Calculated properties

formula, symmetry, case, method, remark, result
beta-N4Si3, P6_3/m, "Cr_Si defect, charge -2, spin 2, about Cs symmetry, nucleus: N with 2 Si at 1.65 to 1.66 Å and 1 Cr at 1.94 Å, 1.94 Å from the atom with the most spin", DD-PBE0 on HSE06 geometries, "the sign means little, as η is near 1", ¹⁴N quadrupole coupling constant e²qQ/h 1.40 MHz
wurtzite GaN, P6_3mc, "V_Ga defect, charge -2, spin 1/2, about Cs symmetry, nucleus: N with 3 Ga at 1.84 to 1.85 Å, 3.53 Å from the atom with the most spin, mean of 3 alike", r²SCAN on HSE06 geometries, -, ¹⁴N quadrupole coupling constant e²qQ/h -2.26 MHz; net spin within the atom's Voronoi cell 0.035 electrons
wurtzite AlN, -, "V_N–C_N complex, charge +3, spin 1/2, about Cs symmetry, nucleus: N with 4 Al at 1.88 to 1.92 Å, 3.08 Å from the atom with the most spin, mean of 2 alike", r²SCAN on HSE06 geometries, -, ¹⁴N quadrupole coupling constant e²qQ/h 0.49 MHz; net spin within the atom's Voronoi cell 0.068 electrons